TiCu2Si (P4/mmm) was studied in r2SCAN+rVV10, where its density of states within about 0.2 eV of the Fermi energy equals 0.570 states/eV per atom and its average Fermi velocity equals 3.831 10⁵ m/s.

Within r2SCAN, ZrHfZn (I4mm) is found to have a density of states within about 0.2 eV of the Fermi energy of 0.744 states/eV per atom and an average Fermi velocity of 3.769 10⁵ m/s.

In₃BPSb₃ (R3m) was studied in AM05, where its density of states within about 0.2 eV of the Fermi energy equals 0.086 states/eV per atom.

Within mBEEF, NbNiCuAl (F-43m) is found to have a density of states within about 0.2 eV of the Fermi energy of 0.511 states/eV per atom and an average Fermi velocity of 4.015 10⁵ m/s.

Within r2SCAN+rVV10+SOC, NbWSe₂Te₂ (P3m1) is found to have a density of states within about 0.2 eV of the Fermi energy of 0.523 states/eV per atom.

Within HSEsol, BaMgAl (I4/mmm) is found to have a density of states within about 0.2 eV of the Fermi energy of 0.554 states/eV per atom, an isotropic shear modulus μ (Hill approximation) of 15.77 GPa, a Young's modulus E in the Hill approximation of 39.71 GPa, a C11 of 57.72 GPa, a C12 of 12.44 GPa and a C13 of 17.10 GPa.

Y₃CuSe₆ (P-1) was studied in r2SCAN+D3(BJ)-ATM, where its density of states within about 0.2 eV of the Fermi energy equals 0.158 states/eV per atom.

TaNbTi₂C₂ (P3m1) was studied in LDA+SOC, where its density of states within about 0.2 eV of the Fermi energy equals 0.977 states/eV per atom.

NiPtSb₂ (P-3m1) was studied in WC, where its density of states within about 0.2 eV of the Fermi energy equals 0.556 states/eV per atom and its average Fermi velocity equals 6.374 10⁵ m/s.

Fe₆ZnGe (P4/mmm) was studied in LDA, where its density of states within about 0.2 eV of the Fermi energy equals 0.676 states/eV per atom, its near-E_F spin polarization equals -1.49 % and its largest on-site spin moment equals 2.339 Bohr magnetons.

TiAu₂ (I4/mmm) (+2.4% biaxial strain in the (100) plane) was studied in r2SCAN, where its density of states within about 0.2 eV of the Fermi energy equals 0.436 states/eV per atom, its average Fermi velocity equals 3.570 10⁵ m/s, its near-E_F spin polarization equals 37.55 %, its largest on-site spin moment equals 0.525 Bohr magnetons, its E(ε) − E(0) equals 5.872 meV per atom and its mean biaxial stress (tension positive) equals 2.111 GPa.

Within rev-vdW-DF2, WTaCu2 (P-6m2) (on the lattice of TiTaCu2) is found to have a density of states within about 0.2 eV of the Fermi energy of 0.724 states/eV per atom and an average Fermi velocity of 4.349 10⁵ m/s.

Within AM05, W₆IrNi (Pm-3) is found to have a density of states within about 0.2 eV of the Fermi energy of 1.194 states/eV per atom.

Within HSE06, LaMgAg₂In₂ (P-3m1) is found to have a density of states within about 0.2 eV of the Fermi energy of 0.530 states/eV per atom, an isotropic shear modulus μ (Hill approximation) of 23.13 GPa, a Young's modulus E in the Hill approximation of 61.49 GPa, a C11 of 105.6 GPa, a C12 of 44.50 GPa and a C13 of 47.53 GPa.

Within r2SCAN, VNi₂Si₂ (I4/mmm) is found to have a density of states within about 0.2 eV of the Fermi energy of 0.315 states/eV per atom, a near-E_F spin polarization of -55.33 % and a largest on-site spin moment of 1.089 Bohr magnetons.

Cr₂PtAu₅ (I4/mmm) was studied in HSE06, where its density of states within about 0.2 eV of the Fermi energy equals 0.245 states/eV per atom, its near-E_F spin polarization equals 42.03 % and its largest on-site spin moment equals 4.136 Bohr magnetons.